Calculated properties

[transition-state theory on r2SCAN+rVV10 (no better than guessing on published processes)] bare TiN(100) surface versus an amorphous SiO2 surface with 4.1 OH per nm², initial uptake of WF6 with no inhibitor, under 10 Pa of precursor (remark: this method missed its lab check on sticking probabilities; first steps on ideal surfaces, not a film's selectivity; one patch of a glass that a learned potential made; the slab has a lower form; this approach missed its lab check on selectivity; uptake on TiN(100) may be too high): log10 of the uptake rate on TiN(100) over that on SiO2 at 250 °C = 4.8, log10 of the uptake rate on TiN(100) over that on SiO2 at 400 °C = 4.9, log10 of the uptake rate on TiN(100) over that on SiO2 at 550 °C = 4.8